First-principles data

ZnUF<sub>6</sub> (zinc uranium fluoride) (C2/m); r2SCAN+U; nearest neighbours (Zn–F): 2.02 Å; nearest neighbours (U–F): 2.19 Å
Cs<sub>5</sub>PuO<sub>6</sub> (cesium plutonium oxide) (C2/m); DFT-r2SCAN; nearest neighbours (Pu–O): 2.02 Å; nearest neighbours (Cs–O): 2.90 Å
CaMo(BO<sub>3</sub>)<sub>2</sub> (C2/c); r2SCAN+U; nearest neighbours (B–O): 1.36 Å; nearest neighbours (Mo–O): 2.00 Å; nearest neighbours (Ca–O): 2.33 Å
C<sub>20</sub>H<sub>20</sub>Cl<sub>4</sub>CuN<sub>14</sub> (P-1); r2SCAN+rVV10; nearest neighbours (Cu–Cl): 2.32 Å
intermetallic MoPd<sub>2</sub>Au (R3m); DFT-r2SCAN; nearest neighbours (Mo–Pd): 2.69 Å; nearest neighbours (Au–Au): 2.82 Å
Ca2InGe (Amm2); DFT-r2SCAN; nearest neighbours (In–Ge): 2.75 Å; nearest neighbours (Ca–Ge): 3.16 Å
TiAl2Ge (I4/mmm); DFT-r2SCAN; nearest neighbours (Al–Al): 2.67 Å; nearest neighbours (Ti–Ge): 2.67 Å
NaFe<sub>2</sub>Mo<sub>3</sub>O<sub>12</sub> (sodium iron molybdenum oxide) (P-1); r2SCAN+U; nearest neighbours (Mo–O): 1.72 Å; nearest neighbours (Fe–O): 1.96 Å; nearest neighbours (Na–O): 2.24 Å
intermetallic V<sub>2</sub>Ni<sub>4</sub>Pt<sub>3</sub> (C2/m); DFT-r2SCAN; nearest neighbours (Ni–Ni): 2.53 Å; nearest neighbours (Ni–Pt): 2.53 Å; nearest neighbours (V–Pt): 2.54 Å
intermetallic La<sub>8</sub>FeNi<sub>2</sub> (C2/m); DFT-r2SCAN; nearest neighbours (La–Fe): 2.66 Å; nearest neighbours (La–Ni): 2.68 Å
Ba<sub>12</sub>Pd<sub>5</sub>O<sub>2</sub> (barium palladium oxide) (C2/m); DFT-r2SCAN; nearest neighbours (Ba–O): 2.76 Å; nearest neighbours (Ba–Pd): 3.10 Å
BaNi2In (R-3m); DFT-r2SCAN; nearest neighbours (Ni–In): 2.57 Å; nearest neighbours (Ba–Ni): 2.99 Å
K3Tl4InBr8 (R-3m); r2SCAN+rVV10; nearest neighbours (K–Br): 3.25 Å; nearest neighbours (In–Br): 3.28 Å; nearest neighbours (Tl–Br): 3.30 Å
intermetallic Mn<sub>2</sub>CoNi<sub>9</sub> (P4/mmm); DFT-r2SCAN; nearest neighbours (Co–Ni): 2.45 Å; nearest neighbours (Ni–Ni): 2.45 Å; nearest neighbours (Mn–Ni): 2.50 Å
K<sub>2</sub>VP<sub>2</sub>S<sub>7</sub> (C2/m); r2SCAN+rVV10; nearest neighbours (P–S): 1.98 Å; nearest neighbours (V–S): 2.41 Å; nearest neighbours (K–S): 3.17 Å
RbCaVF6 (Imma); r2SCAN+U; nearest neighbours (V–F): 1.91 Å; nearest neighbours (Ca–F): 2.20 Å; nearest neighbours (Rb–F): 2.91 Å
V<sub>2</sub>Ni<sub>12</sub>P<sub>7</sub> (vanadium nickel phosphide) (P-6); DFT-r2SCAN; nearest neighbours (Ni–P): 2.13 Å; nearest neighbours (V–P): 2.66 Å
intermetallic SrZnIn<sub>3</sub> (Cmcm); DFT-r2SCAN; nearest neighbours (Zn–In): 2.62 Å; nearest neighbours (Sr–In): 3.49 Å
intermetallic MgPd<sub>6</sub>Bi (P4/mmm); DFT-r2SCAN; nearest neighbours (Pd–Pd): 2.76 Å; nearest neighbours (Mg–Pd): 2.81 Å; nearest neighbours (Pd–Bi): 2.83 Å
ZnPuO<sub>4</sub> (zinc plutonium oxide) (Pnc2); r2SCAN+U; nearest neighbours (Pu–O): 1.85 Å; nearest neighbours (Zn–O): 1.95 Å
SrYPd<sub>2</sub>P<sub>2</sub> (strontium yttrium palladium phosphide) (P-3m1); DFT-r2SCAN; nearest neighbours (Pd–P): 2.40 Å; nearest neighbours (Y–P): 3.04 Å; nearest neighbours (Sr–Pd): 3.25 Å
Cs<sub>3</sub>Np<sub>2</sub>Cl<sub>9</sub> (cesium neptunium chloride) (R-3c); r2SCAN+U; nearest neighbours (Np–Cl): 2.67 Å; nearest neighbours (Cs–Cl): 3.69 Å
intermetallic Sr<sub>2</sub>Cu<sub>4</sub>Zn<sub>3</sub>Ga (P-4m2); DFT-r2SCAN; nearest neighbours (Cu–Zn): 2.47 Å; nearest neighbours (Cu–Ga): 2.50 Å; nearest neighbours (Sr–Cu): 3.23 Å
LaZn5 (Cmmm); DFT-r2SCAN; nearest neighbours (Zn–Zn): 2.49 Å; nearest neighbours (La–Zn): 3.06 Å
intermetallic Hf<sub>2</sub>Au<sub>6</sub>In (C2/m); DFT-r2SCAN; nearest neighbours (Au–Au): 2.87 Å; nearest neighbours (Au–In): 2.87 Å; nearest neighbours (Hf–Au): 2.89 Å
CsRb<sub>2</sub>CaBr<sub>5</sub> (cesium rubidium calcium bromide) (Immm); r2SCAN+rVV10; nearest neighbours (Ca–Br): 2.75 Å; nearest neighbours (Rb–Br): 3.36 Å; nearest neighbours (Cs–Br): 3.98 Å
intermetallic V<sub>5</sub>RhPd<sub>4</sub> (P4/mmm); DFT-r2SCAN; nearest neighbours (V–Rh): 2.64 Å; nearest neighbours (Pd–Pd): 2.71 Å; nearest neighbours (V–V): 2.71 Å
C26H26Br2CuN6O2S2 (P-1); r2SCAN+rVV10; nearest neighbours (N–Cu): 1.99 Å; nearest neighbours (H–Br): 2.26 Å
intermetallic LaAgAl<sub>4</sub> (C2/m); DFT-r2SCAN; nearest neighbours (Ag–Al): 2.55 Å; nearest neighbours (La–Al): 3.19 Å
C<sub>8</sub>H<sub>6</sub>BrNO<sub>3</sub> (P-1); r2SCAN+rVV10; nearest neighbours (C–H): 1.08 Å; nearest neighbours (C–O): 1.21 Å; nearest neighbours (O–N): 1.22 Å; nearest neighbours (C–C): 1.38 Å; nearest neighbours (C–Br): 1.93 Å
Ca<sub>2</sub>HfTaAs<sub>4</sub> (calcium hafnium tantalum arsenide) (P2/m); DFT-r2SCAN; nearest neighbours (Ta–As): 2.66 Å; nearest neighbours (Hf–As): 2.71 Å; nearest neighbours (Ca–As): 2.89 Å
FrZnCmS<sub>3</sub> (Cmcm); r2SCAN+rVV10; nearest neighbours (Zn–S): 2.30 Å; nearest neighbours (Cm–S): 2.78 Å; nearest neighbours (Fr–S): 3.59 Å